Calculated properties

## LaV₂Ge₂ in I4/mmm, no. 139
r²SCAN results
5d-projected local density of states at the Fermi level per eV per lanthanum atom: 0.76
4f-projected local density of states at the Fermi level per eV per lanthanum atom: 0.043
3d-projected local density of states at the Fermi level per eV per vanadium atom: 0.95
4s-projected local density of states at the Fermi level per eV per germanium atom: 0.005
4p-projected local density of states at the Fermi level per eV per germanium atom: 0.090

## CaBi3O6 in R-3
r²SCAN results
3d-projected local density of states at the Fermi level per eV per calcium atom: 0.030
6s-projected local density of states at the Fermi level per eV per bismuth atom: 0.18
6p-projected local density of states at the Fermi level per eV per bismuth atom: 0.046
2p-projected local density of states at the Fermi level per eV per oxygen atom: 0.29